First-principles data

Ti3Ir2NiAl3 [P-62m] / HSE06 hybrid DFT / D(E) averaged from about 0.2 eV below to about 0.2 eV above E_F: 0.098 states/eV per atom
MoV5 [C2/m] / DFT-LDA / D(E) averaged from about 0.2 eV below to about 0.2 eV above E_F: 1.474 states/eV per atom
ordered Sn0.5Ge1.5C [Cm], under 8 GPa pressure / mBEEF / D(E) averaged from about 0.2 eV below to about 0.2 eV above E_F: 0.254 states/eV per atom
TiHf3N [Pm-3m] / MVS / D(E) averaged from about 0.2 eV below to about 0.2 eV above E_F: 0.860 states/eV per atom
CrGe2 [I4/mmm], lattice parameters set to CrSi2 values / r2SCAN+SOC / D(E) averaged from about 0.2 eV below to about 0.2 eV above E_F: 0.108 states/eV per atom
NiFe3B2 [Fmm2] / PBEsol+SOC / D(E) averaged from about 0.2 eV below to about 0.2 eV above E_F: 0.693 states/eV per atom / largest single-site spin moment (m_max): 2.115 μB / largest orbital moment magnitude on any atom: 0.038 μB
RuCo2Si2 [I4/mmm], +2% equibiaxial strain in (001), other strain components zero / DFT-LDA / D(E) averaged from about 0.2 eV below to about 0.2 eV above E_F: 1.311 states/eV per atom / spin polarisation near the Fermi level: -11.29 % / largest single-site spin moment (m_max): 0.213 μB
GaHf3 [Pm-3n] / DFT-LDA / D(E) averaged from about 0.2 eV below to about 0.2 eV above E_F: 0.868 states/eV per atom
NiVBaAs2 [I-4m2], lattice parameters set to BaVNiP2 values / r2SCAN meta-GGA / D(E) averaged from about 0.2 eV below to about 0.2 eV above E_F: 0.394 states/eV per atom / spin polarisation near the Fermi level: 42.44 % / largest single-site spin moment (m_max): 1.418 μB
Cu3Au2 [I4/mmm], under 6 GPa pressure / OFR2 / D(E) averaged from about 0.2 eV below to about 0.2 eV above E_F: 0.284 states/eV per atom
Ni4N [Pm-3m] / DFT (PBEsol) / D(E) averaged from about 0.2 eV below to about 0.2 eV above E_F: 1.641 states/eV per atom / spin polarisation near the Fermi level: -44.43 % / largest single-site spin moment (m_max): 0.652 μB
TaNi2 [Immm] / LAK / D(E) averaged from about 0.2 eV below to about 0.2 eV above E_F: 0.373 states/eV per atom / mean Fermi speed: 4.556 10⁵ m/s
NiAs-type niobium(II) sulfide [P63/mmc] / DFT-LDA / D(E) averaged from about 0.2 eV below to about 0.2 eV above E_F: 0.641 states/eV per atom / mean Fermi speed: 5.497 10⁵ m/s
ordered PbGeP0.5As1.5 [C2] / DFT (PBEsol) / D(E) averaged from about 0.2 eV below to about 0.2 eV above E_F: 0.128 states/eV per atom
Hf2Sn [Cmmm], +1% biaxial strain in the (100) plane / HSEsol / D(E) averaged from about 0.2 eV below to about 0.2 eV above E_F: 0.489 states/eV per atom / energy relative to the unstrained structure: 1.846 meV/atom / average in-plane normal stress (+ tensile, − compressive): 1.373 GPa
Ti3Mo3Ge2Si [P-62m] / HSE06 hybrid DFT / D(E) averaged from about 0.2 eV below to about 0.2 eV above E_F: 0.517 states/eV per atom
Cu3Au-type Ir3V / DFT (PBEsol) / D(E) averaged from about 0.2 eV below to about 0.2 eV above E_F: 0.563 states/eV per atom / mean Fermi speed: 4.709 10⁵ m/s
Rh3Ir [Cmmm] / DFT (PBEsol) / D(E) averaged from about 0.2 eV below to about 0.2 eV above E_F: 1.210 states/eV per atom / mean Fermi speed: 5.261 10⁵ m/s / direction-averaged ω_p: 9.609 eV / orientation-averaged ρλ product: 3.548 10⁻¹⁶ Ω m²
Ba2VO4 [I4/mmm], +3% biaxial strain in the (100) plane / PBEsol+SOC / D(E) averaged from about 0.2 eV below to about 0.2 eV above E_F: 0.552 states/eV per atom / largest single-site spin moment (m_max): 0.726 μB / largest orbital moment magnitude on any atom: 0.044 μB
CrMnB2 [Amm2], lattice parameters set to WCrB2 values / WC / D(E) averaged from about 0.2 eV below to about 0.2 eV above E_F: 0.692 states/eV per atom / mean Fermi speed: 2.359 10⁵ m/s / spin polarisation near the Fermi level: 24.34 % / largest single-site spin moment (m_max): 2.278 μB
TaCdN2 [I41/amd] / r2SCAN+SOC / D(E) averaged from about 0.2 eV below to about 0.2 eV above E_F: 0.457 states/eV per atom
AuPtRhZr [Pmmm] / DFT (PBEsol) / D(E) averaged from about 0.2 eV below to about 0.2 eV above E_F: 0.113 states/eV per atom
AgCuZr4 [P4/mmm], lattice parameters set to Zr4AuAg values / HSE06 hybrid DFT / D(E) averaged from about 0.2 eV below to about 0.2 eV above E_F: 0.500 states/eV per atom
AlGa2ZnBa [I-4m2], -1% uniaxial strain parallel to [001] / r2SCAN+SOC / D(E) averaged from about 0.2 eV below to about 0.2 eV above E_F: 0.331 states/eV per atom / energy relative to the unstrained structure: 0.423 meV/atom / uniaxial stress (+ tensile, − compressive): -0.700 GPa